DFT results

BaGeRuO6 (P312) / r2SCAN / effective hole mass parallel to the ab plane 4.3 m_e / m<sub>h</sub>* (∥ c) 8.5 m_e
CsRb<sub>2</sub>Pb<sub>2</sub>Br<sub>7</sub> (C2/m, #12) / r2SCAN+rVV10 / a-axis hole mass m<sub>h</sub>,a 0.23 m_e / hole effective mass along the b axis 0.23 m_e / m<sub>h</sub>* (⊥ ab plane) 39 m_e
ZnV<sub>2</sub>O(PO<sub>4</sub>)<sub>2</sub> (Pnma, #62) / r2SCAN+U / hole effective mass along the b axis 2.4 m_e / m<sub>h</sub>* (∥ c) 7.3 m_e / a-axis hole mass m<sub>h</sub>,a 8.5 m_e
GdY<sub>3</sub>(PO<sub>4</sub>)<sub>4</sub> (Cm, #8) / r2SCAN / hole effective mass along the b axis 2.4 m_e / hole effective mass along [10−1] 2.6 m_e / hole effective mass along [101] 8.6 m_e
Rb<sub>3</sub>Y<sub>3</sub>PuO<sub>8</sub> (R-3m, #166) / r2SCAN / effective hole mass parallel to the ab plane 4.9 m_e
Li<sub>2</sub>PdBr<sub>6</sub> (P-31m, #162) / r2SCAN+rVV10 / effective hole mass parallel to the ab plane 4.7 m_e / m<sub>h</sub>* (∥ c) 2.0 m_e
MgHgSe<sub>2</sub> (Pmn2<sub>1</sub>, #31) / r2SCAN+rVV10 / a-axis hole mass m<sub>h</sub>,a 0.21 m_e / m<sub>h</sub>* (∥ c) 1.4 m_e / hole effective mass along the b axis 2.7 m_e
LiAuF4 (C2/c) / r2SCAN / hole effective mass perpendicular to the bc plane 2.8 m_e / hole effective mass along the b axis 3.3 m_e / m<sub>h</sub>* (∥ c) 5.9 m_e
Cu<sub>2</sub>CdSiTeS<sub>3</sub> (Cm, #8) / r2SCAN / hole effective mass along the b axis 0.44 m_e / hole effective mass m<sub>h</sub>* at 18° from the (100) normal 1.3 m_e / hole eff. mass (18° from c) 4.2 m_e
NH<sub>4</sub>VP<sub>2</sub>O<sub>7</sub> (P2<sub>1</sub>/c, #14) / r2SCAN+U / hole effective mass along the b axis 24 m_e / effective mass of holes at 4° to the ab-plane normal 34 m_e
KErSnCl6 (P312) / r2SCAN+rVV10 / effective hole mass parallel to the ab plane 6.4 m_e / m<sub>h</sub>* (∥ c) 4.5 m_e
C<sub>7</sub>H<sub>5</sub>KOS (C2/c, #15) / r2SCAN+rVV10 / m<sub>h</sub>* (∥ c) 7.2 m_e
KEuGe<sub>2</sub>O<sub>6</sub> (C2/c, #15) / r2SCAN / hole effective mass along the b axis 25 m_e / hole eff. mass (18° from c) 28 m_e / hole effective mass m<sub>h</sub>* at 18° from the (100) normal 34 m_e
CuGa<sub>6</sub>Sb<sub>7</sub>Te<sub>8</sub>Cl<sub>24</sub> (P-1, #2) / r2SCAN+rVV10 / hole mass m<sub>h</sub> at 4 degrees from [110] 12 m_e / hole mass m<sub>h</sub> at 8 degrees from [1−10] 45 m_e
MgMn<sub>2</sub>Fe<sub>2</sub>(PO<sub>4</sub>)<sub>4</sub> (Pm, #6) / r2SCAN+U / hole effective mass along the b axis 2.7 m_e
C8HKN4O2 (P21/c) / r2SCAN+rVV10 / hole eff. mass (8° from c) 3.9 m_e / hole effective mass along the b axis 7.8 m_e / hole effective mass m<sub>h</sub>* at 8° from the (100) normal 14 m_e
YScSe3 (Cmcm) / r2SCAN / m<sub>h</sub>* (∥ c) 0.28 m_e / hole effective mass along the b axis 0.95 m_e / a-axis hole mass m<sub>h</sub>,a 1.0 m_e
Ba<sub>2</sub>HoPaSb<sub>4</sub> (P2/m, #10) / r2SCAN+rVV10 / hole mass m<sub>h</sub> at 9 degrees from [101] 0.20 m_e / hole effective mass along the b axis 0.43 m_e / hole mass m<sub>h</sub> at 6 degrees from [10−1] 1.9 m_e
RbLuCoO3 (Cmcm) / r2SCAN+U / m<sub>h</sub>* (∥ c) 1.6 m_e / a-axis hole mass m<sub>h</sub>,a 1.7 m_e
RbBe2MnCl8 (P-1) / r2SCAN+U+rVV10 / hole mass m<sub>h</sub> at 17 degrees from [01−1] 1.2 m_e / hole mass m<sub>h</sub> at 12 degrees from [111] 3.0 m_e / hole effective mass m<sub>h</sub>* at 30° from the (100) normal 5.5 m_e
Fe3Al2Si3 (P-1) / r2SCAN / hole mass 20° off the (010) normal 0.51 m_e / hole eff. mass (23° from c) 0.63 m_e / hole effective mass m<sub>h</sub>* at 39° from the (100) normal 1.3 m_e
C<sub>23</sub>H<sub>13</sub>Cl<sub>2</sub>NO (P-1, #2) / r2SCAN+rVV10 / m<sub>h</sub>* (12° from b) 6.8 m_e / hole mass m<sub>h</sub> at 15 degrees from [101] 21 m_e
Ho2Zn(SO4)2(TeO3)2 (P-1) / r2SCAN / m<sub>h</sub>* (3° from a) 1.9 m_e / hole eff. mass (15° from c) 37 m_e / hole mass 2° off the (010) normal 46 m_e
Cr<sub>2</sub>GeO<sub>4</sub>F<sub>2</sub> (Pnma, #62) / r2SCAN+U / hole effective mass along the b axis 12 m_e / m<sub>h</sub>* (∥ c) 15 m_e